r2SCAN predicts that the (010) surface plane of La2NiRuO6 [P2_1/c] (11.3 Å slab) has a largest on-site spin moment of 1.638 Bohr magnetons.

PBEsol predicts that a (110) film of Sc2CoGa (~9 Å thick, outermost Ga replaced by Cu) has an electron work function of 3.47 eV.

r2SCAN gives Zr2VAuN [P4/mmm] an electronic DOS in a window of about ±0.4 eV centered on the Fermi energy of 0.697 states/eV per atom.

r2SCAN gives the (10-10) surface of CoO [P63mc] (7.0 Å film) (remark: not the ground state; doubtful: it includes the strain energy of another functional's geometry) a γ_surf of -0.25 J/m2.